Calculated properties

When Al₃Cu₂ in P-3m1 is calculated with PET-OMAD-S (machine-learned potential), the volume is 14 Å³/atom.